Relaxed structures from a DFT study of the gas-phase silylation SiF4 + SiH2Cl2 → SiHCl2SiF3 + HF

They can include metastable forms and fragments. Learned potentials proposed many of the starting structures.

A free molecule (2 Cl, 3 F, 1 H and 2 Si atoms, singlet), relaxed in ωB97X-D3(BJ):
8
pbc="F F F"
F -2.296 0.063 0.265
Si -0.827 -0.114 0.828
F -0.572 1.027 1.893
F -0.768 -1.506 1.581
Si 0.743 -0.014 -0.876
H 0.585 -1.072 -1.892
Cl 2.585 -0.187 -0.021
Cl 0.549 1.804 -1.777
